crystal; system; theory; remark; ⁹¹Zr quadrupole coupling constant CQ [MHz]
monoclinic zirconium(IV) oxide; Ca_Zr-Ta_Zr, charge -2, spin 1/2, about C1 symmetry, nucleus: Zr with 7 O at 2.07 to 2.27 Å, 3.46 Å from the atom with the most spin; DD-PBE0 on HSE06 geometries; not checked against measurements; -19.5